First-principles data

F$_{6}$PdSr (R$\bar{3}$m) / hybrid DFT (HSE06) / computed band gap: 4.23 eV
Au$_{2}$Rb$_{2}$Sb (P$\bar{3}$m1) / DFT (r2SCAN) / net magnetic moment: 0.00 μB/atom
Br$_{5}$Cd$_{2}$Cs (P31m) / DFT (r2SCAN) / density: 4.23 g/cm³ / energy above competing phases: 57 meV/atom / cohesive energy: 2.46 eV/atom
C$_{2}$MgN$_{2}$Pd (R$\bar{3}$m) / DFT (r2SCAN) / formation energy: -0.17 eV/atom
Cs2In3I11 (C2) / DFT-PBE / density: 1.86 g/cm³ / energy above competing phases: 17 meV/atom / cohesive energy: 2.23 eV/atom
Cr$_{2}$O$_{4}$Sr (Cmcm) / r2SCAN+U / net magnetic moment: 0.00 μB/atom
Au$_{2}$Ca$_{6}$ClN$_{3}$ (P$\bar{3}$m1) / hybrid DFT (HSE06) / computed least direct gap: 1.46 eV
Ni$_{16}$Sc$_{6}$Si$_{7}$ G-phase / DFT (r2SCAN) / computed band gap: 0.00 eV